Simulation summary

Ni-Au-Sn compound NiAuSn [I4/mmm, tetragonal], +1.5% strain along [100], no Poisson relaxation
functional: rev-vdW-DF2
electronic density of states near the Fermi level (within about 0.2 eV): 0.680 states/eV per atom

AsCu2GeY [I4mm, tetragonal]
functional: GGA-PBEsol
ΔHf: -0.54 eV atom⁻¹

TaMo3Au2 [Amm2]
functional: PET-OMAD-S (machine-learned potential)
ΔHf: 0.04 eV atom⁻¹

rock-salt zirconium carbide [Fm-3m, cubic], biaxially strained by +1.5% in the (110) plane
functional: r2SCAN meta-GGA
electronic density of states near the Fermi level (within about 0.2 eV): 0.133 states/eV per atom
E(ε) − E(0): 9.241 meV/atom
average in-plane stress (tensile positive): 7.341 GPa

La-Ag compound LaAg5 [P6/mmm, hexagonal]
functional: r2SCAN meta-GGA
ΔHf: -0.16 eV atom⁻¹

cobalt platinum nitride (Co3PtN) [Pm-3m, cubic]
functional: r2SCAN meta-GGA
ΔHf: -0.06 eV atom⁻¹

cesium hexachloroantimonate (CsSbCl6) [R-3, rhombohedral], biaxially strained by +2.4% in the (0001) plane
functional: r²SCAN+D3(BJ)-ATM
E(ε) − E(0): 2.615 meV/atom
average in-plane stress (tensile positive): 0.530 GPa

LuHfZr2N [P4/mmm]
functional: mBEEF
cell volume per atom: 19.2 A^3/atom

Ca-Pd-Ag compound Ca3PdAg2 [P4/mmm, tetragonal]
functional: r2SCAN meta-GGA
bulk resistivity at room temperature: 12.5 μΩ-cm

CdIn2O6Si [R3, rhombohedral], biaxially strained by +2.25% in the (0001) plane
functional: PET-OMAD-S (machine-learned potential)
cell volume per atom: 11.8 A^3/atom

PtSe3TeTi [P3m1, trigonal]
functional: r²SCAN+D3(BJ)
lowest q = 0 optical phonon frequency ν_opt (minus sign if imaginary): 29.66 cm⁻¹

silver manganese lead telluride (Ag2MnPbTe4) [I-42m, tetragonal], fixed Ag2HgPbTe4 cell
functional: HSE06 hybrid DFT
calculated Eg: 0.00 eV

Mg4MnSe2Te3 [Imm2], on the lattice of Cd4MnSe2Te3
functional: r²SCAN+rVV10
largest local magnetic moment (spin contribution): 4.607 Bohr magnetons

Cl4FLi5 [R-3m, rhombohedral]
functional: GGA-PBEsol
ΔHf: -2.04 eV atom⁻¹

Zr-Pt-Pd compound ZrPtPd2 [Cmcm, orthorhombic]
functional: GGA-PBEsol
bulk resistivity at room temperature: 17.2 μΩ-cm

As3Ga3InN [Amm2, orthorhombic]
functional: GGA-PBEsol
remark: without LO-TO splitting
top zone-centre optical mode: 449 cm⁻¹

Au2GeSb [R-3m, rhombohedral]
functional: GGA-PBEsol
ΔHf: 0.00 eV atom⁻¹

InN2SiTi4 [P-6m2, hexagonal]
functional: r2SCAN meta-GGA
bulk resistivity at room temperature: 38.6 μΩ-cm

Cd3Hg2STe4 [Imm2, orthorhombic]
functional: PET-OMAD-S (machine-learned potential)
cell volume per atom: 32.3 A^3/atom

Mg-Al-Sn compound Mg2AlSn [I4/mmm, tetragonal]
functional: GGA-PBEsol
bulk resistivity at room temperature: 6.9 μΩ-cm

L12 Pd3V, +1.5% uniaxial strain parallel to [111]
functional: r2SCAN meta-GGA
remark: not the ground state
lowest q = 0 optical phonon frequency ν_opt (minus sign if imaginary): 125.3 cm⁻¹

AsMg2PSr [P3m1, trigonal], m/n superlattice, m = 1, n = 1
functional: GLLB-SC
CBM effective mass: 0.41 mₑ

S4Se2Sn3 [C2/m, monoclinic]
functional: r²SCAN+rVV10
remark: doubtful: it includes the strain energy of another functional's geometry
ΔHf: -0.53 eV atom⁻¹

Au-Ag compound Au2Ag3 [R-3m, rhombohedral]
functional: HSE06 hybrid DFT
cell volume per atom: 17.6 A^3/atom

calcium niobium oxide (CaNb2O5) [Pmmn, orthorhombic]
functional: PET-OMat-S (machine-learned potential)
cell volume per atom: 14.4 A^3/atom

TiAuZnSi [Pmmm]
functional: PET-OMAD-S (machine-learned potential)
ΔHf: -0.41 eV atom⁻¹

Rh-Pt-Ga compound Rh3PtGa2 [P2/m, monoclinic]
functional: GGA-PBEsol
bulk modulus B0: 236 GPa

Ca-La-Li compound CaLa2Li3 [P4/mmm, tetragonal]
functional: HSE06 hybrid DFT
electronic density of states near the Fermi level (within about 0.2 eV): 0.963 states/eV per atom

sodium gold selenide (Na3AuSe2) [R-3c, rhombohedral]
functional: MS2
remark: doubtful: it includes the strain energy of another functional's geometry
ΔHf: -0.89 eV atom⁻¹

BeZnPb2Sb3P [P1]
functional: r2SCAN meta-GGA
ΔHf: 0.00 eV atom⁻¹

Hg6MgSe6Te [R3m, rhombohedral]
functional: GGA-PBEsol
second-order elastic constant C44: 11.68 GPa
Hill-averaged Poisson ratio: 0.371
polycrystalline longitudinal sound velocity: 3.017 km/s
transverse wave speed cT in a polycrystalline solid: 1.367 km/s
Debye characteristic temperature from elastic data: 148.8 K

strontium gold zinc silicide (Sr2Au2ZnSi5) [Amm2, orthorhombic], +0.5% uniaxial strain parallel to [100]
functional: r²SCAN+SOC
cell volume per atom: 19.7 A^3/atom